Simulation summary

Crystal & System & Method & Remark & Electron affinity χ [eV] \\
\hline
SnPtS2Se2 & sheet & r2SCAN+D3(BJ)-ATM & doubtful & 4.58 \\
Mo2SSe2Te & P substituting for Se (site 2 of 2) in a sheet, 1 in 12 & HISS & doubtful & 4.56 \\